Simulation summary

compound, space group, case, method, remark, result, observed
TbBiCl6, C2, -, r2SCAN+rVV10, -, electron band mass 6.90 m0, -
TiGeO3, R-3, -, r2SCAN+U+rVV10, -, DOS effective mass md* of the conduction band 7.8 m0; effective density of states in the conduction band at room temperature 5.4e+20 per cm³; spacing of the two lowest CBs 0.09 eV; effective mass of a hole (m*h) 0.60 m0; valence-band density-of-states effective mass 0.60 m0; Nv at room temperature 1.2e+19 per cm³, -
KDyP4O12, C2/c, -, r²SCAN, -, bulk-to-shear modulus ratio 1.17; longitudinal speed of sound 4.75 km s⁻¹; S-wave velocity VS 3.00 km s⁻¹; average speed of sound 3.30 km s⁻¹; Debye temperature θD 418 K; theoretical minimum κL 1.1 W m-1 K-1, -
Mg2Ag5Au5, C2/m, -, r²SCAN, -, L* 93; CIELAB red-green coordinate a* -4; yellowness (b*) 20; C* value in CIELAB color space 20, -
MgHf2ZrIr4, R-3m, -, r²SCAN, -, ΔHf -0.89 eV/atom, -
Cs2Sr2(CO3)3, I213, -, r²SCAN, -, C11 83.3 GPa; C12 23.3 GPa; C44 11.6 GPa, -
Hf4In5Al, P4/m, -, r²SCAN, -, principal component of the electric field gradient at the hafnium site 13.3 ×10²¹ V/m²; asymmetry parameter of the electric field gradient at Hf 0.91; magnitude of CQ(Hf) 1084 MHz; highest nuclear quadrupole resonance frequency of hafnium 212 MHz; principal component of the electric field gradient at the aluminum site 4.05 ×10²¹ V/m²; asymmetry parameter of the electric field gradient at Al 0.00, -
Ba2MgCl6, P21/c, -, HSE06, -, calculated Eg 6.99 eV, -
BaPa2F11, Ibam, -, r²SCAN, -, spin polarization of the current 100 %, -
LaNiRhAsP, P4/nmm, -, HSE06, -, maximum absolute site-projected moment within Rh spheres 0.36 Bohr magnetons, -
RaMn(AsO4)2, C2/m, -, r2SCAN+U, -, average net Bader charge per Ra atom 1.74 e; average net Bader charge per Mn atom 2.11 e; average net Bader charge per As atom 2.83 e; average net Bader charge per O atom -1.19 e, -
Ba4LaPt3O12, C2/m, -, r²SCAN, -, C44 28.7 GPa; C55 42.2 GPa; C66 31.0 GPa; C15 16.5 GPa; C25 -0.9 GPa; C35 -6.6 GPa, -
CaAuZnGa2, Imm2, -, r²SCAN, -, 5d-projected electron count per Au site in the occupied bands 9.7; occupied Au 5d band center relative to the Fermi level -5.12 eV; 3d-projected electron count per Zn site in the occupied bands 10; occupied Zn 3d band center relative to the Fermi level -7.53 eV; 4s-projected electron count per Ga site in the occupied bands 1.3; occupied Ga 4s band center relative to the Fermi level -6.56 eV, -
Ti4C3P, R-3m, -, r²SCAN, "metallic, and in good metals electrons carry most of the heat", bulk-to-shear modulus ratio 1.41; longitudinal speed of sound 9.55 km s⁻¹; S-wave velocity VS 5.76 km s⁻¹; average speed of sound 6.37 km s⁻¹; Debye temperature θD 843 K; theoretical minimum κL 2.3 W m-1 K-1, -
Ti8IrSn2, Immm, -, r²SCAN, -, largest spin magnetic moment in an atom-centered sphere 0.84 Bohr magnetons, -
Ag2SnSbS4, Pmn21, -, r2SCAN+rVV10, -, 450 nm reflectance 44 %; 550 nm reflectance 45 %; 633 nm reflectance 42 %; 650 nm reflectance 41 %, -
TiCrCo, Imma, -, r²SCAN, -, net magnetic moment μ 0.00 μB/atom, -
alpha-Li2MnSnS4, -, -, r²SCAN, -, E_hull 0.0 meV/atom; cohesive energy per atom 3.77 eV/atom; ρ_calc 2.97 g cm⁻³; DFT+SOC formation energy -1.082 eV/atom, "density = 2.981 g/cm³ (α, orthorhombic, X-ray density)"
Pb3(BO3)2, C2/m, -, HSE06, -, calculated Eg 3.75 eV, -
SrCa2Te3, Immm, -, r2SCAN+rVV10, -, ΔHf -1.95 eV/atom, -
HoAu, Cmcm, -, r²SCAN, -, 5d-projected electron count per Ho site in the occupied bands 2.2; occupied Ho 5d band center relative to the Fermi level -2.56 eV; 5d-projected electron count per Au site in the occupied bands 9.5; occupied Au 5d band center relative to the Fermi level -5.30 eV, -
HfTiZn2In, Amm2, -, r²SCAN, -, magnitude of CQ(Ti) 23.8 MHz; highest nuclear quadrupole resonance frequency of titanium 4.93 MHz; principal component of the electric field gradient at the indium site 9.63 ×10²¹ V/m²; asymmetry parameter of the electric field gradient at In 0.85; magnitude of CQ(In) 180 MHz; highest nuclear quadrupole resonance frequency of indium 28.1 MHz, -
Ca2H2(CN2), P-3m1, -, r²SCAN, -, effective mass of conduction electrons within the a–b plane 1.1 m0; electron effective mass me* along the c direction 0.92 m0, -
C22H32N4O4, P-1, -, r2SCAN+rVV10, -, shear modulus of elasticity 5.6 GPa; Young modulus 14.6 GPa; Poisson's ratio 0.31; ρ_calc 1.33 g cm⁻³; bulk modulus under hydrostatic loading 11.1 GPa; elastic anisotropy index Aᵁ 3.1, -
Hf2Ir5Ge, Pbam, -, r²SCAN, -, "mean ε2 over 800–2500 nm (interband only, no Drude term) 27", -
La4IrSn3, Pmm2, 119Sn Mössbauer resonance, r²SCAN, -, ⟨δ⟩ relative to CaSnO3 or SnO2 1.94 mm/s, -
Ge5Se6, C2/m, -, r²SCAN, -, shear modulus of elasticity 22.8 GPa; Young modulus 57.1 GPa; Poisson's ratio 0.25; ρ_calc 5.54 g cm⁻³; bulk modulus under hydrostatic loading 37.6 GPa; elastic anisotropy index Aᵁ 0.55, -
CaLaFeVO6, Pc, -, r2SCAN+U, -, shear modulus of elasticity 87.8 GPa; Young modulus 227 GPa; Poisson's ratio 0.29; ρ_calc 5.49 g cm⁻³; bulk modulus under hydrostatic loading 182 GPa; elastic anisotropy index Aᵁ 0.06, -
TlLaSeS, R3m, -, r2SCAN+rVV10, -, closest La–S contact distance 2.88 Å; closest La–Se contact distance 3.03 Å; closest Tl–Se contact distance 3.26 Å, -
Pd2Sc2O7, Fd-3m, -, r²SCAN, -, average net Bader charge per Pd atom 1.53 e; average net Bader charge per Sc atom 2.15 e; average net Bader charge per O atom -1.05 e, -
Sr2ScRh4Sb3, P-4m2, -, r²SCAN, -, Sr 4d projected DOS at the Fermi level (states/eV per Sr atom) 0.35; Sc 3d projected DOS at the Fermi level (states/eV per Sc atom) 0.51; Rh 4d projected DOS at the Fermi level (states/eV per Rh atom) 0.46; Sb 5s projected DOS at the Fermi level (states/eV per Sb atom) 0.022; Sb 5p projected DOS at the Fermi level (states/eV per Sb atom) 0.37, -
C14H34N4O4, P-1, -, r2SCAN+rVV10, -, bulk-to-shear modulus ratio 2.55; longitudinal speed of sound 4.63 km s⁻¹; S-wave velocity VS 2.35 km s⁻¹; average speed of sound 2.63 km s⁻¹; Debye temperature θD 400 K; theoretical minimum κL 1.4 W m-1 K-1, -